{"formula": "NbVO₅", "sg": "Cm", "case": "ε_biax = +3% in the (001) plane", "xc": "HSE06", "computed direct gap E_g,dir [eV]": 3.287}
{"formula": "aluminum nitride", "sg": "P6₃/mmc", "xc": "LDA", "computed band gap [eV]": 4.74, "lab value": "AlN (2H, P63mc): band gap = 6.2 eV (300 K)"}
{"formula": "Mg4Zn3O7", "sg": "R-3m", "case": "+1.5% uniaxial strain along [0001]", "xc": "PBEsol", "a [Å]": 2.993, "c-axis length [Å]": 51.94, "D_calc [g/cm^3]": 5.012, "mean nearest-neighbour (NN) spacing [Å]": 2.115, "shortest center-to-vertex distance in the O coordination polyhedron [Å]": 2.104, "largest O–ligand distance in the first coordination shell [Å]": 2.147}
{"formula": "ordered Sn₀.₅Si₀.₅O₂", "sg": "C2", "case": "ε_biax = +2.4% in the (010) plane", "xc": "PBEsol", "m_e* [m0]": 0.64}
{"formula": "NbMo", "sg": "Pm3̄m", "xc": "PBE", "compression modulus [GPa]": 218}
{"formula": "Au₂PbPSb", "sg": "Amm2", "case": "ε_biax = +3% in the (001) plane", "xc": "PBE", "electronic density of states near the Fermi level (within about 0.2 eV) [states/eV per atom]": 0.453, "E_strain [meV per atom]": 12.98, "mean biaxial stress (tension positive) [GPa]": 2.353}
{"formula": "CaIrO3-type sodium magnesium fluoride", "xc": "SevenNet-l3i5 (machine-learned potential)", "energy relative to the Pnma phase [meV per atom]": 29.61}
{"formula": "ordered Ge₀.₂Sn₀.₈C", "sg": "R3m", "xc": "SCAN", "remark": "doubtful: it includes the strain energy of another functional's geometry", "E_f [eV per atom]": 0.98}
{"formula": "HfFeGe", "sg": "P6̄2m", "xc": "SCAN", "electronic density of states near the Fermi level (within about 0.2 eV) [states/eV per atom]": 0.566}
{"formula": "Cd3GaC", "sg": "Pm-3m", "xc": "PBE", "compression modulus [GPa]": 57}
{"formula": "C1b MnPtSb", "xc": "PBE", "electronic density of states near the Fermi level (within about 0.2 eV) [states/eV per atom]": 0.304, "mean Fermi velocity ⟨v_F⟩ [10⁵ m/s]": 7.070, "maximum site-projected spin moment [μB]": 3.875, "unscreened plasma energy averaged over polarisation directions [eV]": 4.660, "(ρλ)_avg over directions [10⁻¹⁶ Ω m²]": 17.50, "lab value": "ordered moment = 4.02 μB (half-Heusler, for Mn, spin moment only, XMCD sum rules)"}
{"formula": "Sc₂InAlO₆", "sg": "P6̄m2", "xc": "PBEsol", "cell volume per atom [Å³/atom]": 11.7}
{"formula": "MgPbO₂", "case": "2D slab", "xc": "RPBE", "remark": "doubtful", "CBM depth below vacuum [eV]": 1.71}
{"formula": "LaBiAl2O6", "sg": "P4/nbm", "xc": "mBJ", "m_h* (harmonic average over directions) [m0]": 1.181}
{"formula": "TiTa₆", "sg": "R3̄", "xc": "EAM (force field)", "wavenumber of the lowest-lying optical phonon at the Brillouin zone centre (negative if imaginary) [1/cm]": 76.48}
{"formula": "In₅AlP₆", "sg": "Pm", "case": "ε_biax = +2% in the (001) plane", "xc": "PBE", "cell volume per atom [Å³/atom]": 26.2}